First-principles data

[r²SCAN] tetragonal Y5Pd2Te (I4/mcm): number of interstitial electrons per formula unit = 0.21
[r2SCAN+rVV10] monoclinic BaPt2SnBi (P21/m): stiffness matrix element C22 = 135 GPa
[r2SCAN + spin-orbit coupling] tetragonal LaMnRuC2 (I-4m2): orbital contribution to the La magnetic moment with spins oriented along the c axis = -0.009 Bohr magnetons, orbital contribution to the Mn magnetic moment with spins oriented along the c axis = 0.027 Bohr magnetons, orbital moment of La for a-axis magnetisation = -0.008 Bohr magnetons, orbital moment of Mn for a-axis magnetisation = 0.028 Bohr magnetons
[r²SCAN] orthorhombic Y2RuAuGa4 (Amm2): (Vxx − Vyy)/Vzz at the Ru site = 0.21, Au-site Vzz = 19.6 ×10²¹ V/m², (Vxx − Vyy)/Vzz at the Au site = 0.30
[r2SCAN+U] hexagonal Mn3FeO8 (P63mc): 1D u_rms(Mn) at 298 K = 0.057 angstrom, 1D u_rms(Fe) at 298 K = 0.061 angstrom, 1D u_rms(O) at 298 K = 0.069 angstrom
[r²SCAN] cubic Hf2Ir6B (Fm-3m), Mössbauer hyperfine parameters of 193Ir: quadrupole splitting ΔEQ of Ir = -0.59 mm/s, Ir-site Vzz = -3.81 ×10²¹ V/m², (Vxx − Vyy)/Vzz at the Ir site = 0.00
[r2SCAN with HSE06 band edges] tetragonal strontium hafnium oxide, O self-interstitial, at the chemical potential limit most favorable to the defect (remark: The perfect crystal gains by a distortion that a defect or a carrier set off in another calculation, so it is probably unstable at 0 K, and these numbers are for the undistorted form): defect formation energy with EF halfway between the VBM and CBM = 1.12 eV
[r2SCAN+U] monoclinic MnSO4·H2O (C2/c): root mean square displacement (RMSD) of Mn along the crystallographic a axis at 298 K = 0.102 angstrom, square root of the b-axis mean-square displacement of Mn at 298 K = 0.105 angstrom, u_rms of Mn along c at 298 K = 0.100 angstrom, root mean square displacement (RMSD) of H along the crystallographic a axis at 298 K = 0.181 angstrom, square root of the b-axis mean-square displacement of H at 298 K = 0.181 angstrom, u_rms of H along c at 298 K = 0.181 angstrom
[r2SCAN + spin-orbit coupling] LaCoZn2 (Cmcm): La orbital magnetic moment (spin quantization axis along b) = 0.001 Bohr magnetons, Co orbital magnetic moment (spin quantization axis along b) = 0.069 Bohr magnetons
[r2SCAN+rVV10] Pm-3m ZrRu(110) on I4mm Pb2ZrTiO6(100) [perovskite (110)]: interface dipole Δ = 1.32 eV
[r2SCAN with HSE06 band edges] type-II clathrate germanium, substitutional P, 8a position with (x, y, z) = (0.12, 0.12, 0.12) (remark: further charges may be stable): (+1/0) defect level above the top of the valence band = 1.40 eV, donor ionization energy (+1/0) = 0.02 eV [lab value: Ge (diamond, Fd-3m): defect level below the conduction band 0.012 eV (for P, donor); Ge (phase not stated): defect level below the conduction band 0.012 eV (for P, 50 to 200 K, donor, electrical measurement)]
[r²SCAN] tetragonal ZrIr2In7 (I4/mmm): Ir-site Vzz = -4.85 ×10²¹ V/m², (Vxx − Vyy)/Vzz at the Ir site = 0.00
[r²SCAN] tetragonal Ba2Pt4AuSn3 (P-4m2): (Vxx − Vyy)/Vzz at the Ba site = 0.10, Au-site Vzz = 8.62 ×10²¹ V/m², (Vxx − Vyy)/Vzz at the Au site = 0.00
[r²SCAN] MnCoSi deposited on 3C-SiC (100): interfacial energy σ = 2.69 J/m2
[r²SCAN] KY2OsO6 (P21/c), 189Os Mössbauer spectrum: nuclear quadrupole coupling constant of osmium = -14.82 mm/s, Os-site Vzz = -20.8 ×10²¹ V/m², (Vxx − Vyy)/Vzz at the Os site = 0.50
[r2SCAN + spin-orbit coupling] TiCrAs (P-62m): magnetic anisotropy constant K = 0.22 MJ/m³, anisotropy energy E_ani = 0.062 meV per magnetic atom, μ₀H_a = 1.0 T, dimensionless magnetic hardness (κ) = 0.97, theoretical maximum energy product = 59 kJ/m³
[r2SCANh] coulsonite (FeV2O4): total magnetic moment per atom = 0.00 μB per atom [lab value: saturation moment per atom 0.279 μB (spinel, 4.2 K)]
[r2SCAN+U] Na5Ni6O12 (P1): volume per atom = 10.1 Å^3/atom
[r²SCAN] tetragonal La2NiO4 (I4/mmm): smallest spin wave velocity = 1.3 km s⁻¹
[r²SCAN] trigonal PtAlIrO6 (P-31c): absolute value of the nuclear quadrupole coupling constant of iridium = 333 MHz, frequency of the uppermost Ir NQR line = 167 MHz
[r2SCAN+rVV10 shifted to the HSE06 gap] triclinic C5H5BF3NO (P-1): Abbe no. = 12
[r²SCAN] Bi4Ir6O19 (I23): 1D u_rms(Bi) at 298 K = 0.135 angstrom, 1D u_rms(Ir) at 298 K = 0.057 angstrom, 1D u_rms(O) at 298 K = 0.084 angstrom
[r2SCAN+U with HSE06's shift] Si–Mg–La–O glass (20.7 at.% Si, 9 at.% Mg, 7.9 at.% La and 62.3 at.% O) (remark: a learned potential made the glass): computed optical band gap (Tauc) = 6.495 eV, real part of the refractive index at 633 nm = 1.670
[r²SCAN] monoclinic Sr2Ga (C2/m): plasma energy ħω_p = 1.84 eV, rms electron group velocity at EF = 3.19 ×10⁵ m/s, ρλ = 50.3 ×10⁻¹⁶ Ω m², lowest plasma frequency ωp = 1.42 eV, largest principal plasma frequency = 2.12 eV, resistivity scaling figure of merit ρλ for the best axis = 38.9 ×10⁻¹⁶ Ω m²